At the optB88-vdW//r²SCAN+rVV10 level, MoCl5 adsorbed on a full inhibitor layer of FC6H4NH2 (bound by FC6H4NH2 + OH* → C6H5NF* + H2O; 3.6 per nm²) on amorphous Al2O3 with 7.2 OH per nm² (1.11 nm² cell) (remark: not checked against measurements; one patch of a glass that a learned potential made; the adsorbed precursor is ionized, so this holds only at about one per cell; the slab has a lower form) shows a molecular adsorption energy (negative if bound) of -1.03 eV.